First-principles data

dissociation of gaseous WF5(OH) into WF5 and OH by B2GP-PLYP-D3(BJ)//ωB97X-D3(BJ) (remark: not checked against measurements) → bond strength (BDE, 0 K) 4.19 eV
gas-phase dissociation AlMe3 → AlMe2 + CH3 by ωB97M-V//ωB97X-D3(BJ) (remark: not checked against measurements) → bond strength (BDE, 0 K) 3.63 eV